compound, system, method, remark, result
an isolated pair of neutral H and Rh atoms, lowest electronic state found, scalar-relativistic r2SCAN, -, highest occupied orbital energy (1.2 Å apart) -5.16 eV; highest occupied orbital energy (1.3 Å apart) -5.17 eV
isolated neutral F–Mg diatomic system, in the lowest electronic state located, scalar-relativistic r2SCAN, the basis may hold a barely bound electron too tightly, highest occupied orbital energy (0.125 Å apart) -0.88 eV
isolated neutral Zr–Pd diatomic system, in the lowest electronic state located, scalar-relativistic r2SCAN, -, highest occupied orbital energy (1.3 Å apart) -3.38 eV; highest occupied orbital energy (1.4 Å apart) -3.43 eV; highest occupied orbital energy (1.5 Å apart) -3.47 eV; highest occupied orbital energy (1.6 Å apart) -3.51 eV; highest occupied orbital energy (1.8 Å apart) -3.57 eV; highest occupied orbital energy (2 Å apart) -3.62 eV
isolated neutral H–Mg diatomic system, in the lowest electronic state located, scalar-relativistic r2SCAN, -, highest occupied orbital energy (0.05 Å apart) -3.53 eV; highest occupied orbital energy (0.07 Å apart) -3.61 eV; highest occupied orbital energy (0.1 Å apart) -3.69 eV; highest occupied orbital energy (0.125 Å apart) -3.71 eV; highest occupied orbital energy (0.15 Å apart) -3.69 eV; highest occupied orbital energy (0.2 Å apart) -3.63 eV